compound & symmetry & system & method & result \\
\hline
CrGa$_{3}$O$_{6}$ & I$\bar{4}$m2, no. 119 & - & r²SCAN+U & rigidity modulus 82 GPa; E-modulus 212 GPa \\
rock-salt niobium carbide & Fm$\bar{3}$m, no. 225 & - & r²SCAN & magnetic moment per atom 0.00 μB/atom \\
Ta$_{12}$Y$_{4}$O$_{35}$S & Cm, no. 8 & - & G0W0 with spin-orbit coupling & theoretical bandgap energy 3.39 eV \\
BeMgTe$_{2}$ & Pna2$_{1}$, no. 33 & - & HSE06 & theoretical smallest direct band-gap energy E$_{g}$,dir 3.24 eV; theoretical band gap with SOC 2.96 eV; volumetric mass density 4.35 g/cm³; energy above the lowest-energy combination of other phases 38 meV/atom \\
Al$_{9}$Gd$_{6}$SiO$_{23}$N & C2, no. 5 & - & r²SCAN & rigidity modulus 109 GPa; E-modulus 274 GPa \\
LuOF (lutetium oxyfluoride) & P4/nmm, no. 129 & (101) face & r²SCAN & ionization potential 6.36 eV \\
WVC & Pna2$_{1}$, no. 33 & isolated O impurity & r²SCAN & ΔH$_{sol}$(O on C site) -1.49 eV; E$_{sol}$(O_C) at the solubility limit 2.32 eV; relaxation volume of O on the C site -0.4 Å3 \\
Sn$_{4}$Pt$_{8}$Hf$_{7}$Sb$_{4}$ & I$\bar{4}$m2, no. 119 & - & r²SCAN+rVV10 & atomic volume 21.8 Å³/atom \\
WHf$_{2}$O$_{6}$F$_{2}$ & Cmm2, no. 35 & - & derived from the study of a defect (r²SCAN, against HSE06's band edges), and from the study of self-trapping (r²SCAN, with the carrier's self-interaction removed) & energy change on substituting a proton for a hole -1.42 eV \\
Ni2Mo3O12 & Pbcn & - & r²SCAN+U & volumetric mass density 3.85 g/cm³; energy above the lowest-energy combination of other phases 127 meV/atom \\
ordered Hg$_{0.75}$Cd$_{0.25}$S & I$\bar{4}$2m, no. 121 & - & r²SCANh & theoretical bandgap energy 0.74 eV \\
Ti$_{8}$LaCa$_{6}$LiO$_{24}$ & Pm, no. 6 & (110) face & r²SCAN & specific surface energy 1.29 J/m^2 \\
Ti$_{15}$TeO$_{32}$ & P1, no. 1 & - & r²SCAN & volumetric mass density 4.42 g/cm³; energy above the lowest-energy combination of other phases 38 meV/atom; cohesive energy of the solid 6.55 eV/atom \\
AlPd$_{5}$Te & P4/mmm, no. 123 & (001) face & r²SCAN & specific surface energy 0.76 J/m^2 \\
Sn$_{5}$Ca$_{2}$Te$_{8}$ & P4/mmm, no. 123 & - & r²SCAN & incompressibility 40 GPa \\
Zr$_{26}$Li$_{12}$N$_{39}$ & P$\bar{3}$, no. 147 & - & r²SCAN & rigidity modulus 79 GPa; E-modulus 198 GPa \\
Ca4TiN4 & P-1 & (10-1) surface & r²SCAN & specific surface energy 1.14 J/m^2 \\
Al$_{3}$Rb$_{6}$H$_{4}$F$_{11}$ & Pmmm, no. 47 & - & r²SCAN & rigidity modulus 17 GPa; E-modulus 42 GPa \\
Bi4Ge5HO14(BO3) & P1 & - & r²SCANh & magnetic moment per atom 0.00 μB/atom \\
orthorhombic sodium tantalate & Pnma, no. 62 & (010) face & r²SCAN & specific surface energy 1.16 J/m^2 \\
Cu$_{4}$SiP$_{11}$ & P$\bar{4}$, no. 81 & - & r²SCAN & incompressibility 102 GPa \\
Ti$_{3}$Mg$_{4}$N$_{4}$ & P$\bar{3}$m1, no. 164 & (0001) face & the study of adsorption in HSE06+D4 (starting from r²SCAN's structures) & adsorption energy of chlorine from HSE06 with the D4 dispersion correction -2.38 eV; energy of adsorption of OH from the D4-corrected HSE06 hybrid functional -2.24 eV; E$_{ads}$(Cl) − E$_{ads}$(OH) (HSE06+D4) -0.14 eV \\
Ni9Be2Ge4 & I-42m & - & r²SCAN & formation enthalpy -0.30 eV/atom \\
Ni$_{6}$HfSi$_{4}$ & P$\bar{6}$m2, no. 187 & - & r²SCAN & rigidity modulus 84 GPa; E-modulus 222 GPa \\